Simulation summary

We ran rVV10 on a 2D sheet of Nb₂WS₄Se₂ (space group Cm, monoclinic) (2-layer-thick film) (remark: doubtful) and found that its work function is 6.05 eV.